We ran r²SCAN on oxygen vacancy with incorporated nitrogen near the interface between amorphous HfO2 and the amorphous InGa3Zn2O8 beneath it (depth in a-HfO2 = 0.1 Å, relative to interface 2) (remark: one site in one model; the defect moves or rebonds away from this site; a lower structure may be missing; not checked against measurements) and found that its energy released on binding a free N atom, with the Fermi level at the conduction-band minimum of amorphous InGa3Zn2O8 is 3.14 eV.
When oxygen vacancy with incorporated nitrogen near the interface between amorphous HfO2 and the amorphous In3GaZn2O8 beneath it (depth in a-HfO2 = 0.1 Å, relative to interface 1) is calculated with HISS (remark: one site in one model; a lower structure may be missing; not checked against measurements), the dissociation energy for release of a free N atom, defect charge q = +2 in both initial and final states is 1.03 eV and the energy released on binding a free N atom, with the Fermi level at the conduction-band minimum of amorphous In3GaZn2O8 is 4.33 eV.